Simulation summary

PAsO4 (Pnma), -1% biaxial strain in the (100) plane by GLLB-SC → electron effective mass m* 1.27 m_0
ordered Sr0.5Ca1.5ZnN2 (Amm2) by DFT (LDA) (remark: doubtful) → electron effective mass m* 0.33 m_0
ordered PbSnS1.5Se0.5 (R3m), +5.4% shear strain between [0001] and [1-100] by DFT-PBE → electron effective mass m* 0.29 m_0
NaNCO (R3m) by DFT-PBEsol → electron effective mass m* 0.65 m_0
ordered Hf0.25Zr0.25Ti0.5O2 (Pmm2), +4.5% shear strain between [001] and [010] by r2SCAN+D3(BJ)-ATM → electron effective mass m* 0.81 m_0
ordered AlP0.5As0.5 (R3m), +3% uniaxial strain along [0001] by DFT (LDA) → electron effective mass m* 0.32 m_0
CsFeS2 (Immm), +1.5% uniaxial strain along [010], other dimensions held by r2SCAN+rVV10 (remark: doubtful) → electron effective mass m* 4.67 m_0
CdPO3 (R3), +2.4% uniaxial strain along [0001], other dimensions held by DFT-PBEsol (remark: doubtful) → electron effective mass m* 1.64 m_0
ordered LaTa0.5Nb0.5O4 (P2), on the lattice of Lu2TaNbO8 by LAK → electron effective mass m* 2.39 m_0
ordered Mg0.5Zn0.5S0.5Se0.5 (P3m1), +1% biaxial strain in the (0001) plane by DFT-PBE → electron effective mass m* 0.20 m_0
ordered Sn0.25Ge0.75Se (Pm) by DFT-PBE → electron effective mass m* 0.22 m_0
MnZrO3 (R3c), -2% biaxial strain in the (0001) plane by DFT (r2SCAN) (remark: doubtful) → electron effective mass m* 1.79 m_0
ordered Pb3HgS1.5Se2.5 (Pm) by DFT-PBEsol (remark: doubtful) → electron effective mass m* 0.17 m_0
ScZnInO4 (R3m), +3% shear strain between [0001] and [1-100] by DFT-PBE → electron effective mass m* 0.26 m_0
SnSi2O6 (C2), at 3 GPa by WC → electron effective mass m* 0.51 m_0
ZnSe (P63mc), on the lattice of ZnS by DFT-PBE → electron effective mass m* 0.12 m_0 [measured: unstrained ZnSe (F-43m): electron mass 0.134 m_e (conduction band edge)]
Hf2N2Se (P-3m1) by TPSS → electron effective mass m* 0.42 m_0
ordered AlSb0.75As0.25 (P-43m) by PBE+D3(BJ) → electron effective mass m* 0.17 m_0
Ga2AlN3 (Cc), -3% biaxial strain in the (001) plane by DFT-PBE → electron effective mass m* 0.23 m_0
LaLuO3 (C2/m), -1% uniaxial strain along [100] by DFT (r2SCAN) → electron effective mass m* 1.25 m_0
InGa2P3 (I-4m2), -3.6% uniaxial strain along [100] by r2SCAN+D3(BJ) (remark: doubtful) → electron effective mass m* 0.21 m_0
ordered Mg0.5Zn0.5SnO2 (P4/nmm), at 3 GPa by DFT (LDA) (remark: doubtful) → electron effective mass m* 0.61 m_0
Ga3ScO6 (R32) by DFT (r2SCAN) → electron effective mass m* 0.31 m_0
Pb2TiHfO6 (Pmm2), -3% biaxial strain in the (001) plane by DFT (LDA) (remark: doubtful) → electron effective mass m* 1.00 m_0
ordered Mg0.75Zn0.25O (C2/m), +2.25% shear strain between [100] and [010] by DFT-PBEsol → electron effective mass m* 0.31 m_0
Sr4AlSbO8 (C2/m) by DFT-PBE → electron effective mass m* 0.48 m_0
ordered Sc0.5Ga0.5N (R-3m) by TPSS → electron effective mass m* 0.49 m_0
PbFCl-type BaFCl, at 3 GPa by r2SCAN+D4 → electron effective mass m* 0.53 m_0
α-quartz GeO2, -0.75% biaxial strain in the (11-20) plane by DFT-PBE → electron effective mass m* 0.42 m_0
ordered In0.5Al0.5P0.5As0.5 (Pmm2), -2% uniaxial strain along [100] by PBEsol+D3(BJ) (remark: doubtful) → electron effective mass m* 0.29 m_0
CuAuRe2O8 (I-4) by DFT-PBEsol → electron effective mass m* 0.98 m_0
BaPbSn2O6 (P4/mmm) by DFT-PBEsol → electron effective mass m* 0.22 m_0